{"compound": "SnCu2Tl2Te4 (101) surface", "space_group": "Ibam, orthorhombic", "method": "r2SCAN+rVV10", "surface formation energy [J/m^2]": 0.35}
{"compound": "GeSi2Se6", "space_group": "Ibam", "system": "(110) surface", "method": "r2SCAN+rVV10", "surface formation energy [J/m^2]": 0.12}
{"compound": "La2IrO6", "space_group": "P21/c", "system": "(10-2) surface", "method": "DFT-r2SCAN", "surface formation energy [J/m^2]": 0.65}
{"compound": "SnCo (21-30) surface", "space_group": "P63/mmc, hexagonal", "method": "DFT-r2SCAN", "surface formation energy [J/m^2]": 1.34}
{"compound": "Zr2Pr2O7 (111) surface", "space_group": "Fd-3m, cubic", "method": "DFT-r2SCAN", "remark": "may be polar", "surface formation energy [J/m^2]": 1.56}
{"compound": "Y3ThSb4", "space_group": "Cmmm", "system": "(010) surface", "method": "r2SCAN+rVV10", "surface formation energy [J/m^2]": 0.78}
{"compound": "WV (131) surface", "space_group": "Cmmm, orthorhombic", "method": "DFT-r2SCAN", "surface formation energy [J/m^2]": 3.46}
{"compound": "Cd3Zn12MnSe16", "space_group": "I-43m", "system": "(110) surface", "method": "DFT-r2SCAN", "surface formation energy [J/m^2]": 0.40}